Computed values

According to optB88-vdW//r²SCAN+rVV10, the reaction BCl3 → BCl2* + Cl* (opening one of the surface's Si-Si bonds) on Si(100)-2×1:H, with a single H on every dimer atom (1.18 nm² supercell) (remark: not checked against measurements) has an annealed-surface reaction energy, separated reactants to adsorbed products of -0.34 eV. According to HSE06 on r²SCAN geometries, a Ga atom (neighbours O at 1.87, 1.89 and 1.90 Å; H at 1.56 Å; nearest metal Ga at 2.93 Å; 1.56 Å from the defect) at an O vacancy holding two H (charge +2; as one H on metal and a hydroxyl; the missing O was bonded to 1 In, 1 Ga and 2 Zn; nearest metals Ga at 1.7 Å, Zn at 2.1 Å, Zn at 2.3 Å, In at 2.8 Å and Ga at 3.5 Å) in amorphous mixed oxide of indium, gallium and zinc in the atomic proportions 1:3:2 (remark: such values missed their lab check; a learned potential made the glass) has a ⁷¹Ga NMR quadrupolar coupling parameter C_Q of 20.0 MHz and an electric field gradient asymmetry parameter of 0.76. According to DFT-PBEsol, Cu (Fm-3m) (under a constant hydrostatic pressure of 4 GPa, in tension along [100], other stresses relaxed, stress and strain counted from the hydrostatic state) (remark: past the first instability in r2SCAN) has a true tensile stress σ at ε = 40% of 33.4 GPa, a true tensile stress σ at ε = 42.5% of 33.2 GPa, a true tensile stress σ at ε = 45% of 32.8 GPa and a true tensile stress σ at ε = 47.5% of 32.2 GPa. According to r²SCAN+rVV10, HfO2:Al (18.8 cat%) in the monoclinic P21/c phase with compensating V_O on 4.69% of sites (fully relaxed, single Hf26Al6O61 SQS) (remark: not checked against measurements) has an arithmetic mean of the Voigt and Reuss bulk moduli of 191 GPa and an isotropic aggregate shear modulus, (G_V + G_R)/2 of 86 GPa. At the RPBE//rev-vdW-DF2 level, CH3CH(CH3)NCCHNC(CH)CH3(ads) → CH3CH(CH3)NCCHNC(C)CH3(ads) + H(ads) on CoAl(110) with mixed Al/Co termination (remark: not checked against measurements; the program warned about an electronic state) shows a Δ_rE for separately adsorbed species of 0.00 eV. At the r²SCAN+rVV10 level, a slab model of the orthorhombic Pca21 HfO2 (100) surface (free-standing, 6 cation layers) (c is the polar axis, O adatoms bound as peroxide, 1 per 25 Å² on each surface) (remark: not checked against measurements) shows a mean cation q_Bader (cation layer 1 from the surface, two-face average) of 2.61 e, a mean cation q_Bader (cation layer 2 from the surface, two-face average) of 2.66 e and a mean cation q_Bader (cation layer 3 from the surface, two-face average) of 2.66 e. According to r²SCAN+rVV10//rev-vdW-DF2, the reaction Ru(EtCp)2* → Ru(EtCp)* + (EtCp)* on Ru(10-15) (remark: the same calculation in rev-vdW-DF2 missed its lab check) has an activation energy from the adsorbed reactant of 0.08 eV and an apparent activation energy relative to the gas-phase reactant of -3.56 eV. At the DFT-r2SCAN level, interstitial O in amorphous Ga-Zn oxide (Ga:Zn = 1:5) (charge -2, as an oxide ion, with O bonded to Zn at 1.92 Å, Ga at 1.94 Å, Zn at 2.02 Å, Zn at 2.05 Å) (remark: a learned potential made the glass) shows a harmonic frequency of the defect's highest localized mode with the host clamped of 528 1/cm and a net Bader charge of that oxygen atom of -1.29 e. At the ωB97X-D3(BJ) level, gaseous GaBr⁺ (doublet, cation of: gallium monobromide) shows a stockholder (Hirshfeld) charge on Ga of 0.86 e, a stockholder (Hirshfeld) charge on Br of 0.14 e, a Hirshfeld spin density on Ga of 0.66 and a Hirshfeld spin density on Br of 0.34. At the PBE0-D3(BJ) level, gaseous Ca(OH)2 shows a permanent electric dipole moment of 0.05 D, a highest occupied molecular orbital (HOMO) energy of -7.20 eV, a computed ΔE_HOMO-LUMO of 6.04 eV, a ZPE of 65.2 kJ mol⁻¹, an absolute entropy at 298 K (standard state) of 284 J/(mol K) and a harmonic wavenumber of the most intense infrared absorption of 414 1/cm. At the HSE06 on r²SCAN geometries level, an O atom (bonded to 1 In and 2 Ga; 3.82 Å from the defect) at an O vacancy holding two H (charge +2; as one H on metal and a hydroxyl; the missing O was bonded to 2 In and 1 Zn; nearest metals In at 2.1 Å, Zn at 2.1 Å, In at 2.2 Å, Ga at 2.9 Å and Zn at 3.4 Å) in InGaZnO4 (amorphous, quench rate = 3 K/ps) (remark: such values missed their lab check; a learned potential made the glass) shows a C_Q (e²qQ/h) of ¹⁷O of 5.12 MHz. According to RPBE on rescaled r²SCAN geometries, an added chlorine atom in amorphous Ti37Al27C36 (in one cell, at the highest saddle of the easiest endless path, with nearby atoms Al 2.35, Al 2.44, Ti 2.46, Ti 2.47, Ti 2.86 Å away, without zero-point energy) (remark: not checked against measurements; for H in metallic glasses such barriers are mostly above the measured ones; a learned potential made the glass) has a per-atom permeation barrier relative to gaseous Cl2 of 1.91 eV. At the r²SCAN+rVV10 level, the band of the Si-N stretch of NH2 bonded to Hf and Si (mixed with the motion of the slab's own bonds; 4 modes per cell) at the reacting site before the step N-HfCl3* + NH3 → N-HfCl2(NH2)* + HCl (earlier: HfCl4 binds at N-H and loses Cl as HCl) on β-phase Si3N4 (0001) surface with areal densities of 6.0 NH2/nm² and 6.0 NH/nm² (cell area 1.5 nm²) shows a ⟨d⟩ of the stretching bonds of 1.757 Å, a Cartesian IFC between the bonded atoms in the bond direction of 16.6 eV/Å² and a proportion of the band due to the named motion of 39 %. According to r²SCAN ΔSCF, Al-site Si (Si_Al) in wurtzite AlN (#186) (charge +1, atom: Al with 4 N at 1.87 to 1.95 Å, 3.1 Å from the defect) (remark: such values missed their lab check, which had only other elements) has an Al 2p XPS chemical shift relative to the defect-free host of 0.63 eV, an initial-state term of ΔE_B(Al 2p) (defective minus perfect crystal) of 0.64 eV and a core-hole screening component of the aluminum 2p XPS chemical shift vs. the defect-free crystal of -0.01 eV. According to DFT-r2SCAN, a C dangling bond back-bonded to three Si atoms near the Al2O3/4H-SiC(0001) interface (1.0 Å into the 4H-SiC from interface 2, the C face, (000-1), of 4H-SiC against Al2O3, total charge +1, reaction: among the atoms of C-H + H on an anion, a step that breaks C-H, O-Al and O-H and forms C-H, O-H and Al-O) (remark: one path at one site in one model; a more direct path may be much lower; not checked against measurements) has an energy of the transition state relative to the neutral dangling bond alone, H2 in the gas and a hole at the valence edge of 4H-SiC of -0.69 eV. According to RPBE//rev-vdW-DF2, the decomposition of surface-bound OBO to surface-bound BO and oxygen adatom on Ir(111) has an activation energy from the adsorbed reactant of 1.62 eV.